DFT results

Sn2S3Se (P3m1), +0.75% shear strain between [11-20] and [1-100] | PBE+D3(BJ) | total energy per atom referenced to zero strain: 0.176 meV per atom | shear stress: 0.328 GPa
rhombohedral perovskite lanthanum gallate, +1.5% (0001) biaxial strain | PBEsol | total energy per atom referenced to zero strain: 5.641 meV per atom | average in-plane normal stress (+ tensile, − compressive): 5.335 GPa
8H-zinc sulphide, +2% (0001) biaxial strain | Stillinger-Weber (force field) | total energy per atom referenced to zero strain: 4.566 meV per atom | average in-plane normal stress (+ tensile, − compressive): 1.884 GPa
Ga3V3N8 (P-6, #174), -2% (0001) biaxial strain | PET-OMAD-S (machine-learned potential) | total energy per atom referenced to zero strain: 8.221 meV per atom | average in-plane normal stress (+ tensile, − compressive): -5.134 GPa